- Zr₈N₂O₃(1 1 0) (C2/m), film 16.4 angstroms in thickness: vdW-DF-cx (remark: doubtful: it includes the strain energy of another functional's geometry) surface energy σ 2.4 J/m2
- Sc4PtPd2Zn (R-3m), Lu substituting for Sc (14-fold site), 1 in 16: GAM density of states within about 0.4 eV of the Fermi energy 0.846 states/eV per atom
- antarcticite (CaH₁₂O₆Cl₂), N_O defect (3-fold site), 1 in every 12 substituted: r²SCAN+D3(BJ)-ATM total spin magnetic moment of the cell 1 μB
- Cs4AgI3 (Cmmm), Zn substituting for Ag, 1 in 4: HSE calculated largest gap near EF 1.723 eV, calculated electronic gap between occupied and empty levels 0.575 eV, total spin magnetic moment of the cell 1 μB